Simulation summary

With SevenNet-l3i5 (machine-learned potential), we obtain for EuCoPdAl₉ (#187) a min. optical phonon freq. at Γ (imag. as negative) of 29.91 cm^-1.